Fe9CoPt2 (C2/m), +1.5% biaxial strain in the (001) plane; DFT-PBEsol; cell length a 8.307 Å; cell parameter along the b axis 5.851 Å; c-axis lattice parameter 6.389 Å; theoretical density 10.75 g/cm3; average distance from each atom to its closest neighbor 2.455 Å; minimum distance from Fe to its nearest neighbors 2.401 Å
RhFeNi2O6 (R3), R3 order with 50% unlike pairs; SevenNet-0 (machine-learned potential); Debye temperature (elastic) 443.5 K